Compound  Symmetry  Case  Theory  Remark  Result
Pt  Fm-3m  substrate-free layer, 3.05 nm thick, parallel to the (110) plane, at 300 K, for charge transport in the [001] direction in a slab of 22 atomic planes  PBEsol  not checked against measurements  ballistic Landauer conductance per unit width at μ − EF = -0.2 eV 67.0 G₀/nm; ballistic Landauer conductance per unit width at μ − EF = -0.1 eV 70.9 G₀/nm; ballistic Landauer conductance per unit width at μ − EF = +0.1 eV 58.0 G₀/nm; ballistic Landauer conductance per unit width at μ − EF = +0.2 eV 47.3 G₀/nm
Al3Sc  Pm-3m  free-standing 0.72 nm thick (110) film, 5 atomic layers, both faces Al-terminated, with 4.2 N atoms/nm² adsorbed in an ordered layer on the top face, 300 K, current along [001]  r2SCAN  not checked against measurements  ballistic electrical conductance per unit transverse length 4.32 G₀/nm; Sharvin conductance per unit area 0.464 ×10¹⁵ S/m²; area-normalized ballistic conductance relative to bulk 0.798; CRTA conductivity divided by the bulk value at identical τ 0.435; fraction of the adsorbate-free film's ballistic conductance along the same lattice direction 0.586
Nb  Im-3m  free-standing 2.97 nm thick (111) film, 31 atomic layers, 300 K, current along [1-21]  PBEsol on rescaled r²SCAN geometries  not checked against measurements; a slightly lower magnetic state may exist  ballistic Landauer conductance per unit width at μ − EF = -0.2 eV 35.3 G₀/nm; ballistic Landauer conductance per unit width at μ − EF = -0.1 eV 30.7 G₀/nm; ballistic Landauer conductance per unit width at μ − EF = +0.1 eV 27.1 G₀/nm; ballistic Landauer conductance per unit width at μ − EF = +0.2 eV 26.5 G₀/nm
NiSi2  Fm-3m  substrate-free layer, 1.71 nm thick, parallel to the (110) plane, at 300 K, for charge transport in the [1-10] direction in a slab of 9 atomic planes  PBEsol on rescaled r²SCAN geometries  not checked against measurements  ballistic electrical conductance per unit transverse length 10.1 G₀/nm; Sharvin conductance per unit area 0.454 ×10¹⁵ S/m²; area-normalized ballistic conductance relative to bulk 0.778; CRTA conductivity divided by the bulk value at identical τ 0.604
Ir  Fm-3m  substrate-free layer, 0.68 nm thick, parallel to the (110) plane, at 300 K, for charge transport in the [1-10] direction in a slab of 5 atomic planes  r2SCAN  not checked against measurements; magnetic here, unlike the bulk, perhaps spuriously; functionals differ widely on its moments  ballistic Landauer conductance per unit width at μ − EF = -0.2 eV 13.1 G₀/nm; ballistic Landauer conductance per unit width at μ − EF = -0.1 eV 12.6 G₀/nm; ballistic Landauer conductance per unit width at μ − EF = +0.1 eV 14.7 G₀/nm; ballistic Landauer conductance per unit width at μ − EF = +0.2 eV 15.7 G₀/nm
Mo3Al  Pm-3n  substrate-free layer, 0.19 nm thick, parallel to the (100) plane, 1 atomic layer, both faces Al/Mo-terminated, 300 K, current along the more conductive in-plane <100> axis  PBEsol on rescaled r²SCAN geometries  not checked against measurements; functionals differ widely on its moments; very sensitive to the Fermi level  ballistic Landauer conductance per unit width at μ − EF = -0.2 eV 3.49 G₀/nm; ballistic Landauer conductance per unit width at μ − EF = -0.1 eV 3.48 G₀/nm; ballistic Landauer conductance per unit width at μ − EF = +0.1 eV 5.69 G₀/nm; ballistic Landauer conductance per unit width at μ − EF = +0.2 eV 5.59 G₀/nm
CuAl2  I4/mcm  free-standing 0.37 nm thick (101) film, 6 atomic layers, both faces Al-terminated and cut 0.34 Å above the next Cu layer, 300 K, current along [010]  RPBE on rescaled r²SCAN geometries  not checked against measurements  ballistic Landauer conductance per unit width at μ − EF = -0.2 eV 4.92 G₀/nm; ballistic Landauer conductance per unit width at μ − EF = -0.1 eV 4.58 G₀/nm; ballistic Landauer conductance per unit width at μ − EF = +0.1 eV 4.24 G₀/nm; ballistic Landauer conductance per unit width at μ − EF = +0.2 eV 3.86 G₀/nm
NbP  I41md  substrate-free layer, 0.66 nm thick, parallel to the (112) plane, asymmetric slab of 6 atomic layers, Nb-terminated top surface, T = 300 K, transport along [1-10]  PBEsol on rescaled r²SCAN geometries  not checked against measurements; functionals differ widely on its moments  ballistic electrical conductance per unit transverse length 4.65 G₀/nm; Sharvin conductance per unit area 0.554 ×10¹⁵ S/m²; area-normalized ballistic conductance relative to bulk 7.69; CRTA conductivity divided by the bulk value at identical τ 3.15